Simulation summary

At the DFT (PBEsol) level, the solute element Mo at the (100)-oriented free surface of Cu in No. 225 (unreconstructed vicinal (9 -1 1) surface, steps along [011], terrace width 11.4 Å, one Mo per 7.6 Å of step length, Mo adatom at a terrace site) (remark: converged only to about 0.04 eV) shows a work function change relative to the clean surface of -0.50 eV.